First-principles data

| Formula | System | Theory | Remark | Impurity segregation energy with respect to the substitutional position in bulk Ru (negative = attractive) [eV] |
|---|---|---|---|---|
| Al-doped (10-11)[1-210] symmetric tilt GB in hcp Ru | replacing the least crowded ruthenium atom, one solute atom for every 0.66 nm² | r²SCAN | this method missed its lab check | -0.03 |